tetragonal GeO$_{2}$, technetium replacing germanium ($\mathrm{Tc_{Ge}}$), spin state with total moment 2 μB for defect charge +1 and 3 μB for defect charge 0; DD-r2SCAN + one-dimensional multiphonon theory with HSE06 coupling (remark: depends on where the coupling is taken; such values missed their lab check badly, and real capture can be far faster); σ$_{p}$ (direct multiphonon, 300 K, q = 0): 6.9e-20 cm²
COH(a) → CO(a) + H(a) on HfN(100)-Hf/N; harmonic transition-state theory on r2SCAN+rVV10//rev-vdW-DF2 (remark: the same calculation in rev-vdW-DF2 missed its lab check on barriers); log10(k$_{f}$/s⁻¹) at 200 °C: 4.8; log10(k$_{f}$/s⁻¹) at 300 °C: 6.2; log10(k$_{f}$/s⁻¹) at 400 °C: 7.2; log10(k$_{rev}$/s⁻¹) at 300 °C, per site at unit coverages: -9.0
amorphous In$_{2}$O$_{3}$, O atom (bonded to 3 In; to 4 In without the defect; 2.04 Å from the defect) at interstitial H (charge -1; as a hydroxyl; nearest metals In at 2.5 Å, In at 2.6 Å, In at 2.6 Å, In at 2.7 Å and In at 3.0 Å); HSE06 on r2SCAN geometries (remark: such values missed their lab check; a learned potential made the glass; it may ionize in a larger cell; metals trap two of the electrons, and in HSE06 such forms are almost never as stable as charge +1; includes a lasting rearrangement of the glass; the sign means little, as η is near 1); C_Q(¹⁷O): 4.39 MHz
AlAs (F-43m) with a substitutional germanium concentration of 1.4×10²¹ cm⁻³ (6.25% of the arsenic sublattice), non-SOC calculation, ordered array of neutral impurities, host at its undoped r2SCAN lattice constants; LAK on r2SCAN geometries (remark: the same calculation in HSE06 missed its lab check; the mass is rough, as the band is strongly mixed); free-hole optical mass m$_{opt}$: 0.574 m_e; unscreened plasma frequency: 1.81 eV
Sr-doped polar orthorhombic Hf$_{0.25}$Zr$_{0.75}$O$_{2}$ (Pca2₁) with Sr on 6.25% of cation sites and charge-compensating vacancies on 3.12% of O sites, stress-free, single Zr$_{23}$Hf$_{7}$Sr$_{2}$O$_{62}$ special quasirandom structure, collective polarization reversal through the Pbcm intermediate with oxygen crossing the cation planes; DFT-LDA (remark: the same calculation in r2SCAN+rVV10 missed its lab check; real films switch at far lower fields); E$_{c}$ (intrinsic, max. path slope, forward): 16.9 MV/cm; theoretical intrinsic coercivity from the steepest slope of the polarization-reversal path, backward: 16.8 MV/cm
a regular Si-Si bond with added 2 H near the interface of SiO2 on Si0.5Ge0.5(001) strained to Si, 1.6 Å into the Si0.5Ge0.5 from interface 1; HSE06 hybrid DFT (remark: one site in one model; one charge is only metastable; the passivant doesn't stay bonded at the defect; the defect moves or rebonds away from this site; includes a wider rearrangement of the stack; its rebonding leaves an atom further out short of a bond; its depth differs with its charge; this method missed its lab check); E(+1/0) − E$_{V}$, with E$_{V}$ of Si$_{0.5}$Ge$_{0.5}$: -1.79 eV
a-InZnO (In:Zn = 1:2), Zn atom (bonded to 4 O and 1 H; to 4 O without the defect; 1.93 Å from the defect) at interstitial H (charge -1; as H on metal; nearest metals Zn at 1.9 Å, In at 1.9 Å, Zn at 1.9 Å, Zn at 3.2 Å and Zn at 3.2 Å); r2SCAN meta-GGA (remark: not checked against measurements; a learned potential made the glass; usually not the lowest form at this charge; includes a lasting rearrangement of the glass; without the cell's charged background, about 0.2 eV higher per unit of positive charge; with the core hole its sign may differ); initial-state Zn 1s core-level binding energy shift relative to the Zn average in the defect-free film: 0.17 eV; defect-induced initial-state shift in the Zn 1s binding energy of the same atom: -0.13 eV
one yttrium atom on free-standing monolayer 1H-MoSe$_{2}$ with a vacancy of one molybdenum and all its six selenium neighbours; rev-vdW-DF2 on r2SCAN+rVV10 geometries (remark: not checked against measurements; the empty opening is metastable; leaving the opening costs more; this method shows no barrier at that structure); E$_{b}$ for penetration through the sheet, from the landing site: -0.02 eV
rhombohedral AlLaO$_{3}$ [R-3c, rhombohedral], antimony replacing aluminum ($\mathrm{Sb_{Al}}$), spin state with total moment 0 μB for defect charge +2 and 1 μB for defect charge +1; HSE06 hybrid DFT (remark: one charge is never the lowest (negative U); from an extrapolated curve; such values missed their lab check); relaxation energy in charge state +1, from the equilibrium geometry of charge state +2: 1.66 eV; HR factor, q = +1, starting at the q = +2 geometry: 25
wurtzite AlN with Li on 12.5% of the cation sites and Si on 25% of the cation sites, stress-free, one quasi-random Al30Si12Li6N48 cell, uniform polarization reversal through the layered hexagonal structure; DFT (PBEsol) (remark: the same calculation in r2SCAN+rVV10 missed its lab check; real films switch at far lower fields); E$_{c}$ (intrinsic, max. path slope, forward): 26.2 MV/cm; theoretical intrinsic coercivity from the steepest slope of the polarization-reversal path, backward: 26.2 MV/cm
amorphous phase of In-Ga-Zn-O with 2:3:1 cation stoichiometry, O atom (bonded to 3 In and 1 Zn; 2.74 Å from the defect) at an O vacancy holding one H (charge +1; as H on metal; the missing O was bonded to 1 In, 1 Ga and 2 Zn; nearest metals Zn at 1.9 Å, Zn at 2.0 Å, Ga at 2.1 Å, In at 2.4 Å and In at 3.3 Å); r2SCAN meta-GGA (remark: not checked against measurements; a learned potential made the glass; without the cell's charged background, about 0.2 eV higher per unit of positive charge; with the core hole its sign may differ); initial-state O 1s core-level binding energy shift relative to the O average in the defect-free film: -0.04 eV; defect-induced initial-state shift in the O 1s binding energy of the same atom: 0.12 eV
monoclinic Ga$_{2}$O$_{3}$, germanium-oxygen pair ($\mathrm{Ge_{Ga}}$–$\mathrm{O_{i}}$), charge 0, spin 1/2, on the Ga site with 4 O at a mean 1.84 Å, about C1 symmetry, nucleus: Ge with 5 O at 1.79 to 1.88 Å, part of the defect, 1.88 Å from the atom with the most spin; DD-PBE0 on HSE06 geometries (remark: this charge is never the stable one; the isotropic part lacks core polarization); isotropic ⁷³Ge hyperfine constant: 9.75 MHz; b(⁷³Ge) (hyperfine tensor with A∥ = a + 2b): -0.34 MHz
intermetallic IrAl [Pm-3m, cubic], cadmium diffusing by the vacancy mechanism, replacing aluminum, with an aluminum-site vacancy as its partner; RPBE on r2SCAN geometries (remark: not checked against measurements; activation energies built on it missed their lab check); barrier to long-range 3D migration: 2.02 eV; maximum saddle-point energy of the dopant-moving jumps, with the lowest dopant–vacancy pair as zero: 2.02 eV
bare Rh(111) surface, band of the in-plane vibration of H bonded to three Rh (the lower in wavenumber of 2 such; one mode per cell) at the reacting site after the step H2O → OH* + H* (H2O dissociates at a bond to H), cell covering 1.0 square nanometres; rev-vdW-DF2 (remark: not checked against measurements; the product may have lower forms); per-cell infrared absorption intensity for light polarized normal to the surface: 0.0 km/mol
the reaction Ru(dmbd)(CO)3* → Ru(dmbd)(CO)2* + CO* on Al/Ru-terminated RuAl(110), dmbd: 2,3-dimethylbutadiene; RPBE//rev-vdW-DF2 (remark: this method puts whole depositions too far uphill); surface reaction energy ΔE, each adsorbate in its own cell: -1.65 eV
Cu [Fm-3m, cubic], ordered alloy with Se substituting for 1 of 16 Cu atoms, neutral Cu$_{15}$Se cell of space group Im-3m, uniaxial tension along [110], other stress components relaxed; r2SCAN meta-GGA; energy relative to the unstrained structure at 8.8% tensile strain: 19.2 meV per atom; energy relative to the unstrained structure at 9.4% tensile strain: 21.1 meV per atom; energy relative to the unstrained structure at 10% tensile strain: 22.9 meV per atom